Calculated properties

amorphous oxide of In and Ga in the atomic ratio 3:1, O atom (bonded to 3 In and 1 Ga at 2.04 to 2.24 Å), defect-free, quenched sample 6 by r²SCAN (remark: such values missed their lab check; a learned potential made the glass) → quadrupole coupling C_Q of ¹⁷O -2.55 MHz, field-gradient asymmetry η 0.85
amorphous In-Ga oxide (In:Ga = 2:1), O atom (bonded to 2 In and 2 Ga; 3.00 Å from the defect) at interstitial H (charge -1; as H on metal; nearest metals In at 1.8 Å, Ga at 2.5 Å, Ga at 2.8 Å, Ga at 2.9 Å and Ga at 3.0 Å) by r²SCAN (remark: such values missed their lab check; a learned potential made the glass; usually not the lowest form at this charge; includes a lasting rearrangement of the glass) → quadrupole coupling C_Q of ¹⁷O -2.46 MHz, field-gradient asymmetry η 0.77